DFT results

Compound  Symmetry  Theory  Volume [Å³ per atom]
TaCoCuAl  P4mm, tetragonal  DFT (PBE)  13.5
CdZnTe$_{2}$  P3m1, trigonal  DFT (PBEsol)  31.0